Simulation summary

Formula & Space group & Theory & Remark & ΔE_mix vs. F-43m LiAlGe and F-43m LiAlSi [meV atom⁻¹] \\
\hline
Li4Al4SiGe3 & P-43m, No. 215 & PBE0 & doubtful: it includes the strain energy of another functional's geometry & 0.081 \\
Li4Al4Si3Ge & P-43m, No. 215 & PBE0 & doubtful: it includes the strain energy of another functional's geometry & 0.064 \\